DFT results

When STF-type SiO2 at 284 K and 2.2 bar (Xe alone) is calculated with VASP (rev-vdW-DF2), the Q_st is 26.4 kJ/mol and the diffusion barrier is 1.55 RT.
We ran r²SCAN on H|Ge1Si1|F at −3% strain with 6×10¹² holes per cm² and found that its energy-gap Stark shift is 33 meV.
When a surface with F–Si(NH)–NH–Si–CN dimer units is calculated with PBE, the ΔE(strain + steric) is 0.98 eV per dimer and the ionization energy E_I is 6.56 eV.
We ran r2SCAN+U on PbMnO3 in P4mm and found that its largest local moment is 2.56 Bohr magnetons, its magnetisation μ_0M is 0.58 T, its magnitude of the spin polarization at the Fermi level is 77 % and its energy advantage of parallel spin alignment over the best alternative arrangement is 11 meV per magnetic atom.